First-principles data

Task: estimate the r²SCAN result for trigonal Li3YSc2S3Te3 [P31m] ((10-10) biaxial strain, ε = +0.8%).
Answer: theoretical smallest direct gap 1.803 eV

Task: estimate the AM05 result for NaLiSrSiO4 [I-4] (-3% biaxial strain in the (001) plane, other dimensions held).
Answer: theoretical smallest direct gap 5.426 eV

Q: What does GW (G0W0 from r²SCAN) give for orthorhombic Sr2ZnO3 [Immm] (keeping the Ca2ZnO3 lattice)?
A: The theoretical smallest direct gap is 5.186 eV.

Task: estimate the SCAN+rVV10 result for CuPt-ordered InAlP2 [R3m] (-2% biaxial strain in the (0001) plane).
Answer: theoretical smallest direct gap 2.064 eV
Measurements on Al0.5In0.5P (alloy, F-43m) find a smallest direct gap of 2.61 eV (film, 6e+17 carriers per cm³, p-type cladding layer in laser structure, photoreflectance).

Q: What does LAK give for triclinic MgZnSn2P3Sb [P1]?
A: The theoretical smallest direct gap is 1.205 eV.

Task: estimate the DD-PBE0+SOC result for Sr6TiO8 [Fm-3m].
Answer: theoretical smallest direct gap 5.744 eV

Q: What does HSE06 give for rhombohedral InGa5AlP7 [R3m] (keeping the InGa5AlAs7 lattice)?
A: The theoretical smallest direct gap is 1.459 eV.

Q: What does r²SCAN+D3(BJ) give for LiIrSe2 [R-3m]?
A: The theoretical smallest direct gap is 1.185 eV.

Task: estimate the HSE06+D3 result for orthorhombic carbon subsulfide [Cmce] (at 2 GPa).
Answer: theoretical smallest direct gap 2.288 eV

Q: What does GW (G0W0 from r²SCAN) give for tetragonal Na2Mg2PSb [P4mm]?
A: The theoretical smallest direct gap is 1.893 eV.

Q: What does DD-r²SCANH give for trigonal bismuth oxysulfide [P-3m1]?
A: The theoretical smallest direct gap is 2.846 eV.

Q: What does LDA (VWN) give for AgCuAl2O4 [P-6m2]?
A: The theoretical smallest direct gap is 1.922 eV.

Q: What does r²SCAN give for InGaAl3P5 [Imm2] (+1% biaxial strain in the (001) plane)?
A: The theoretical smallest direct gap is 1.838 eV.

Task: estimate the HSE06 result for tetragonal InGa2AlP4 [I-4].
Answer: theoretical smallest direct gap 2.364 eV

Task: estimate the EV93 result for rhombohedral Na2PbGeCl6 [R3].
Answer: theoretical smallest direct gap 4.067 eV

Q: What does r²SCAN+rVV10 give for rhombohedral YZnNS [R-3m]?
A: The theoretical smallest direct gap is 1.256 eV.